formula & space group & theory & remark & result & expt. \\
\hline
RaTiO3 & Amm2 & r2SCANh & - & calculated bandgap energy 3.94 eV & - \\
PdRbTe & P4/nmm & r2SCAN+rVV10 & - & D_calc 5.98 g/cm3; energy relative to the most stable decomposition products 166 meV per atom; atomisation energy per atom 3.21 eV per atom; density of states at the Fermi level 0.69 per eV per atom & - \\
WVNaCl6 & P312 & r2SCAN+U & - & enthalpy of formation -1.45 eV per atom & - \\
TiPdGe & Pnma & r2SCAN & - & net spin moment 0.00 Bohr magnetons per atom & - \\
Al3NSO6 & R3m & r2SCAN & - & D_calc 3.31 g/cm3; energy relative to the most stable decomposition products 146 meV per atom; atomisation energy per atom 5.61 eV per atom & - \\
TiNiGe & P63mc & r2SCAN & - & enthalpy of formation -0.71 eV per atom & - \\
Sn5Ga2S11 & P-3m1 & r2SCAN & - & mean atomic volume 23.8 Å^3/atom & - \\
Ni3Tl4Cl10 & I4/mmm & r2SCAN+U+rVV10 & - & largest atomic magnetic moment 1.64 μB; magnetisation μ_0M 0.00 T; energy of the lowest non-ferromagnetic order relative to the ferromagnetic state -124 meV per magnetic atom & - \\
SrRhF7 & P-1 & r2SCAN & - & F2 release energy 1.28 eV per molecule; mass loss as F2 in the first decomposition step 5.9 % & - \\
AuTlTe2 & P2/m & r2SCAN & - & mean atomic volume 33.6 Å^3/atom & - \\
HoB2C2 & P4/mbm & PBE & - & compression modulus 182 GPa & - \\
NiCoO5P & C2/c & r2SCAN & - & largest atomic magnetic moment 2.80 μB; magnetisation μ_0M 0.00 T; energy of the lowest non-ferromagnetic order relative to the ferromagnetic state -23 meV per magnetic atom & - \\
KNiPO4·H2O & Pmn21 & r2SCAN+rVV10 & - & D_calc 3.34 g/cm3; energy relative to the most stable decomposition products -18 meV per atom; atomisation energy per atom 4.69 eV per atom & - \\
Cs2HgSiO4 & I-4 & r2SCAN+rVV10 & - & net spin moment 0.00 Bohr magnetons per atom & - \\
LiLa2O6As & C2 & r2SCAN & - & enthalpy of formation -2.81 eV per atom & - \\
In3CuPtMg & C2 & PBE & - & mean atomic volume 20.0 Å^3/atom & - \\
Ga2Co2U & I4/mmm & r2SCAN & - & D_calc 10.18 g/cm3; atomisation energy per atom 4.33 eV per atom; density of states at the Fermi level 0.925 per eV per atom & - \\
BaTb2NiO5 & Immm & r2SCAN+rVV10 & 4f moments left out & net spin moment 0.00 Bohr magnetons per atom & - \\
Na3Mn4O8 & C2/m & PBE & - & calculated bandgap energy 0.70 eV & - \\
UScTe3 & Cmcm & PBE & - & net spin moment 0.00 Bohr magnetons per atom & - \\
GeS2 (germanium(IV) sulfide) & P42/nmc & rev-vdW-DF2 & - & D_calc 3.39 g/cm3; energy relative to the most stable decomposition products 22 meV per atom & GeS2 (phase not stated): density 3.01 g/cm³ \\
NaLuS2 (sodium lutetium sulfide) & R-3m & r2SCAN & - & D_calc 5.04 g/cm3; energy relative to the most stable decomposition products -175 meV per atom; atomisation energy per atom 4.93 eV per atom & - \\
LiCoCrO3 & C2/m & r2SCAN+U & - & D_calc 5.10 g/cm3; energy relative to the most stable decomposition products 22 meV per atom & - \\
NiPd3 & Pnma & r2SCAN & - & net spin moment 0.49 Bohr magnetons per atom & - \\